DFT results

Q: What does r2SCAN on HSE06 geometries give for the vacancy-niobium pair (V_O–Nb_Hf) in baddeleyite-type HfO2 (charge 0, spin 1/2, on the O site with 4 Hf at a mean 2.20 Å, about C1 symmetry, nucleus: Hf with 6 O at 2.02 to 2.26 Å, 3.33 Å from the atom with the most spin) (remark: hardly checked against measurements for such a metal; the isotropic part lacks core polarization)?
A: The Hf-177 isotropic HFCC is -13.3 MHz and the ¹⁷⁷Hf anisotropic hyperfine parameter b (A∥ = a + 2b) is -1.21 MHz.

Q: What does r2SCAN on HSE06 geometries give for Hf on Y's site next to interstitial O in cubic Y2O3 [Ia-3] (charge 0, spin 1/2, on the Y site with 6 O at a mean 2.28 Å, about C1 symmetry, nucleus: Hf with 7 O at 2.11 to 2.23 Å, part of the defect, 2.11 Å from the atom with the most spin) (remark: this charge is never the stable one; the isotropic part lacks core polarization)?
A: The Hf-177 isotropic HFCC is -23.8 MHz and the ¹⁷⁷Hf anisotropic hyperfine parameter b (A∥ = a + 2b) is -0.80 MHz.